First-principles data

We ran r2SCAN+rVV10 on rhombohedral Ge₂RuI₆ (R3̄) and found that its magnetic moment is 0.00 μB/atom.
When triclinic LiNiMnO₄ (P1̄) is calculated with r2SCAN+U, the magnetic moment is 0.00 μB/atom.
When triclinic Li₄Ga₃H₁₂(BH₄) (P1) is calculated with r²SCAN, the magnetic moment is 0.00 μB/atom.
When orthorhombic Zr₃N₃TeF (Cmcm) is calculated with r²SCAN, the magnetic moment is 0.00 μB/atom.
When KSbF6 (R-3m) is calculated with r²SCAN, the magnetic moment is 0.00 μB/atom.
When tetragonal In₂ZrI₆ (I4/m) is calculated with optB86b-vdW, the magnetic moment is 0.00 μB/atom.
When tetragonal Li₂ZnHfO₄ (I4̄) is calculated with HSE06, the magnetic moment is 0.00 μB/atom.
We ran r²SCAN on cubic Hf₃Rh₄Sn₄ (P4̄3m) and found that its magnetic moment is 0.00 μB/atom.
We ran r²SCAN on tetragonal La₂Ni₄Ge₃P (P4mm) and found that its magnetic moment is 0.00 μB/atom.
When cubic tantalum monoxide (Pm3̄m) is calculated with r²SCAN, the magnetic moment is 0.00 μB/atom.
We ran r²SCAN on hexagonal ZrNbAl (P6₃/mmc) and found that its magnetic moment is 0.00 μB/atom.
When orthorhombic CsCdAuTe₂ (Cmme) is calculated with r2SCAN+rVV10, the magnetic moment is 0.00 μB/atom.
When tetragonal Li₆TeS₂ (I4/mmm) is calculated with HSEsol, the magnetic moment is 0.00 μB/atom.
We ran r2SCAN+D4 on AgAuPS3 (C2) and found that its magnetic moment is 0.00 μB/atom.
When orthorhombic Mn₂(CO₃)(SeO₃) (Pmc2₁) is calculated with r2SCAN+U, the magnetic moment is 0.00 μB/atom.
We ran r2SCAN+rVV10 on cubic ZrVCrTl (F4̄3m) and found that its magnetic moment is 0.00 μB/atom.
When hexagonal Sc₂Fe₃Ge (P6₃/mmc) is calculated with r²SCAN, the magnetic moment is 0.00 μB/atom.
When monoclinic LiCaCrN₃ (Cc) is calculated with r²SCAN, the magnetic moment is 0.00 μB/atom.
When monoclinic Hf₂As₄O₁₃F₂ (C2) is calculated with r2SCAN+rVV10, the magnetic moment is 0.00 μB/atom.
We ran r²SCAN on hexagonal Sr₁₂Ni₂Sn₅ (P6̄) and found that its magnetic moment is 0.02 μB/atom.
When cubic Rb₆TaNbSe₈ (F4̄3m) is calculated with HSE06, the magnetic moment is 0.00 μB/atom.
When monoclinic Rb₂CuAlCl₆ (C2) is calculated with GGA-PBE, the magnetic moment is 0.00 μB/atom.
We ran optB86b-vdW on SrSiI (P-3m1) and found that its magnetic moment is 0.00 μB/atom.
We ran HSE06 on trigonal NaLi₅(CO₃)₃ (P3₁) and found that its magnetic moment is 0.00 μB/atom.